* a-In-Ga-O (cation ratio In:Ga = 3:1), H atom (neighbours In at 1.87 Å (which has 5 O), In at 1.92 Å (5 O); nearest O at 2.31 and 2.58 Å) at an O vacancy with one H 3.2 Å away (charge 0; as H on metal; the missing O was bonded to 4 In; the metals nearest to the vacant site are In at 1.9 Å, In at 2.0 Å, In at 2.4 Å, In at 3.8 Å and In at 3.8 Å): HSE06 on r²SCAN geometries (remark: not checked against measurements; a learned potential made the glass; it may ionize in a larger cell; this form is never the stable one in HSE06) one-third of the trace of the ¹H hyperfine tensor 20 MHz, smallest-magnitude eigenvalue of the ¹H hyperfine matrix 18.7 MHz, ¹H hyperfine interaction along the principal axis of second-strongest coupling 19.1 MHz, strongest principal hyperfine coupling to the hydrogen-1 nucleus 22.2 MHz
* amorphous In-Ga-Zn-O (In:Ga:Zn = 2:1:1), H atom (neighbours Ga at 1.73 Å (which has 3 O), In at 1.91 Å (3 O); nearest O at 2.58 and 2.66 Å) at an O vacancy holding one H (charge 0; as H on metal; the missing O was bonded to 2 In and 1 Ga; nearest metals In at 1.7 Å, Ga at 2.0 Å, In at 2.2 Å, Zn at 3.8 Å and In at 3.9 Å): LAK on r²SCAN geometries (remark: not checked against measurements; a learned potential made the glass; it may ionize in a larger cell; this form is never the stable one in HSE06) one-third of the trace of the ¹H hyperfine tensor 220 MHz, smallest-magnitude eigenvalue of the ¹H hyperfine matrix 214 MHz, ¹H hyperfine interaction along the principal axis of second-strongest coupling 218 MHz, strongest principal hyperfine coupling to the hydrogen-1 nucleus 227 MHz
* low-density a-InGaZnO4 (ρ = 5.24 g/cm³), H atom (neighbours Ga at 1.53 Å (which has 3 O), Zn at 2.08 Å (3 O); nearest O at 2.12 and 2.71 Å) at an O vacancy with one H 3.9 Å away (charge 0; as H on metal; the missing O was bonded to 1 In, 2 Ga and 1 Zn; the metals nearest to the vacant site are In at 2.0 Å, Zn at 2.3 Å, Zn at 2.4 Å, In at 2.6 Å and Zn at 3.5 Å): HSE06 on r²SCAN geometries (remark: not checked against measurements; a learned potential made the glass; it may ionize in a larger cell; this form is never the stable one in HSE06) one-third of the trace of the ¹H hyperfine tensor 8.6 MHz, smallest-magnitude eigenvalue of the ¹H hyperfine matrix 6.9 MHz, ¹H hyperfine interaction along the principal axis of second-strongest coupling 7.7 MHz, strongest principal hyperfine coupling to the hydrogen-1 nucleus 11.1 MHz
* amorphous In-Ga-Zn-O (In:Ga:Zn = 4:1:1), H atom (neighbours In at 1.91 Å (which has 4 O), In at 2.05 Å (5 O); nearest O at 2.70 and 2.85 Å) at an O vacancy holding one H (charge 0; as H on metal; the missing O was bonded to 3 In; nearest metals In at 1.9 Å, In at 2.3 Å, In at 2.8 Å, In at 3.1 Å and Ga at 3.1 Å): r2SCAN (remark: not checked against measurements; a learned potential made the glass; the structure isn't a minimum in HSE06; this form is never the stable one in HSE06) one-third of the trace of the ¹H hyperfine tensor 18.4 MHz, smallest-magnitude eigenvalue of the ¹H hyperfine matrix 16.7 MHz, ¹H hyperfine interaction along the principal axis of second-strongest coupling 17.0 MHz, strongest principal hyperfine coupling to the hydrogen-1 nucleus 21.4 MHz
* amorphous In-Ga-Zn oxide (In:Ga:Zn = 5:1:6), H atom (neighbours In at 1.78 Å (which has 4 O); nearest O at 2.45 and 2.47 Å) at an O vacancy with one H 2.7 Å away (charge 0; as H on metal; the missing O was bonded to 2 In and 2 Zn; the metals nearest to the vacant site are In at 2.0 Å, Zn at 2.0 Å, In at 2.2 Å, Zn at 2.7 Å and Ga at 3.6 Å): LAK on r²SCAN geometries (remark: not checked against measurements; a learned potential made the glass; this form is never the stable one in HSE06) one-third of the trace of the ¹H hyperfine tensor 60.4 MHz, smallest-magnitude eigenvalue of the ¹H hyperfine matrix 59.1 MHz, ¹H hyperfine interaction along the principal axis of second-strongest coupling 59.5 MHz, strongest principal hyperfine coupling to the hydrogen-1 nucleus 62.5 MHz
* amorphous In-Ga-Zn-O (In:Ga:Zn = 1:1:4), H atom (neighbours Zn at 1.73 Å (which has 3 O), In at 1.94 Å (5 O); nearest O at 2.70 and 2.75 Å) at an O vacancy holding one H (charge 0; as H on metal; the missing O was bonded to 1 In and 2 Zn; nearest metals Zn at 1.6 Å, In at 2.1 Å, In at 2.5 Å, Ga at 3.0 Å and Zn at 3.0 Å): LAK on r²SCAN geometries (remark: not checked against measurements; a learned potential made the glass; this form is never the stable one in HSE06) one-third of the trace of the ¹H hyperfine tensor 112 MHz, smallest-magnitude eigenvalue of the ¹H hyperfine matrix 109 MHz, ¹H hyperfine interaction along the principal axis of second-strongest coupling 111 MHz, strongest principal hyperfine coupling to the hydrogen-1 nucleus 118 MHz
* amorphous In-Ga-Zn-O (In:Ga:Zn = 2:1:2), H atom (neighbours Ga at 1.68 Å (which has 4 O), Ga at 1.89 Å (4 O); nearest O at 2.56 and 2.60 Å) at an O vacancy holding one H (charge 0; as H on metal; the missing O was bonded to 2 In and 1 Ga; nearest metals Ga at 1.6 Å, In at 1.7 Å, Ga at 3.3 Å, In at 3.4 Å and Zn at 3.5 Å): r2SCAN (remark: not checked against measurements; a learned potential made the glass; it may ionize in a larger cell; this form is never the stable one in HSE06) one-third of the trace of the ¹H hyperfine tensor 97 MHz, smallest-magnitude eigenvalue of the ¹H hyperfine matrix 94.0 MHz, ¹H hyperfine interaction along the principal axis of second-strongest coupling 94.0 MHz, strongest principal hyperfine coupling to the hydrogen-1 nucleus 104 MHz
* a-In-Zn-O (cation ratio In:Zn = 2:1), H atom (neighbours In at 1.90 Å (which has 3 O), In at 2.00 Å (5 O); nearest O at 2.80 and 2.85 Å) at an O vacancy holding one H (charge 0; as H on metal; the missing O was bonded to 3 In; nearest metals In at 1.8 Å, In at 2.3 Å, In at 2.3 Å, Zn at 3.1 Å and In at 3.5 Å): r2SCAN (remark: not checked against measurements; a learned potential made the glass; it may ionize in a larger cell; this form is never the stable one in HSE06) one-third of the trace of the ¹H hyperfine tensor 229 MHz, smallest-magnitude eigenvalue of the ¹H hyperfine matrix 225 MHz, ¹H hyperfine interaction along the principal axis of second-strongest coupling 225 MHz, strongest principal hyperfine coupling to the hydrogen-1 nucleus 237 MHz
* a-Ga-Zn-O (cation ratio Ga:Zn = 1:5), H atom (neighbours Zn at 1.67 Å (which has 3 O), Zn at 1.74 Å (3 O); nearest O at 2.90 and 2.92 Å) at an O vacancy holding one H (charge 0; as H on metal; the missing O was bonded to 1 Ga and 2 Zn; nearest metals Zn at 1.8 Å, Zn at 2.1 Å, Zn at 2.7 Å, Ga at 2.7 Å and Zn at 2.8 Å): LAK on r²SCAN geometries (remark: not checked against measurements; a learned potential made the glass; this form is never the stable one in HSE06) one-third of the trace of the ¹H hyperfine tensor 7.0 MHz, smallest-magnitude eigenvalue of the ¹H hyperfine matrix 6.0 MHz, ¹H hyperfine interaction along the principal axis of second-strongest coupling 6.6 MHz, strongest principal hyperfine coupling to the hydrogen-1 nucleus 8.6 MHz
* amorphous In-Ga-Zn-O (In:Ga:Zn = 4:2:3), H atom (neighbours In at 1.80 Å (which has 4 O), Zn at 1.85 Å (3 O); nearest O at 2.80 and 2.81 Å) at an O vacancy holding one H (charge 0; as H on metal; the missing O was bonded to 2 In and 1 Zn; nearest metals Zn at 1.8 Å, In at 1.8 Å, In at 3.3 Å, Ga at 3.5 Å and In at 3.5 Å): r2SCAN (remark: not checked against measurements; a learned potential made the glass; it may ionize in a larger cell; this form is never the stable one in HSE06) one-third of the trace of the ¹H hyperfine tensor 21.9 MHz, smallest-magnitude eigenvalue of the ¹H hyperfine matrix 21.1 MHz, ¹H hyperfine interaction along the principal axis of second-strongest coupling 21.5 MHz, strongest principal hyperfine coupling to the hydrogen-1 nucleus 23.2 MHz